Calculated properties

V (Im$\bar{3}$m), F–vacancy complex, nearest neighbors of F: 5 V
functional: r²SCAN
remark: run without spin, though r2SCAN would give the crystal moments
shortest F-V distance: 2.04 Å
distance of F from the nearest ideal V site (a vacated one): 1.25 Å